DFT results

Compound	Space group	Functional	Average volume per atom [A^3/atom]
tetragonal NaAlS2O8	#81	r2SCAN	14.3
cubic SnCl4	#215	r2SCAN+rVV10	29.6